First-principles data

1. NaFe2O4 (space group P-1): r2SCAN+U calculated density 3.94 g/cc, ΔE vs. competing phases 56 meV atom⁻¹
2. Cu3PSe4 (space group Pmn21): r2SCAN+rVV10 calculated density 5.55 g/cc, ΔE vs. competing phases -25 meV atom⁻¹, cohesive energy per atom 3.54 eV/atom
3. titanite-type CaGe2O5 (space group C2/c): r²SCAN calculated density 4.83 g/cc, ΔE vs. competing phases -10 meV atom⁻¹, cohesive energy per atom 5.29 eV/atom; vs measured: CaGe2O5 (phase not stated): density 4.86 g/cm³
4. iron vanadium oxide FeVO3 (space group Cc, monoclinic): r2SCAN+U calculated density 5.05 g/cc, ΔE vs. competing phases 78 meV atom⁻¹
5. Mg4MoO9Si (space group P-4m2, tetragonal): PBE calculated density 2.13 g/cc, cohesive energy per atom 5.47 eV/atom
6. CaMn4O8 (space group C2/m): r2SCANh calculated density 3.87 g/cc
7. BaOs2O6 (space group Fm-3m): r²SCAN calculated density 8.65 g/cc, ΔE vs. competing phases 136 meV atom⁻¹, cohesive energy per atom 5.49 eV/atom
8. (C4H6N2)Br2 (space group C2/m, monoclinic): r2SCAN+D4 calculated density 2.38 g/cc, ΔE vs. competing phases 247 meV atom⁻¹
9. SrZnSn (space group P63/mmc): PBE calculated density 5.24 g/cc, ΔE vs. competing phases -39 meV atom⁻¹, cohesive energy per atom 2.49 eV/atom, DOS at the Fermi level 0.16 per eV per atom
10. lithium manganese oxide LiMnO2 (space group I41/amd, tetragonal): r2SCAN+U calculated density 4.38 g/cc, DOS at the Fermi level 0.136 per eV per atom; vs measured: LiMnO2 (orthorhombic, Pmmn): density 4.2 g/cm³
11. ClHg3O2 (space group P-1, triclinic): r2SCAN+D4 calculated density 8.67 g/cc
12. NaLuHf2O6 (space group Pmn21): r2SCAN+rVV10 calculated density 8.86 g/cc, ΔE vs. competing phases 20 meV atom⁻¹, cohesive energy per atom 7.19 eV/atom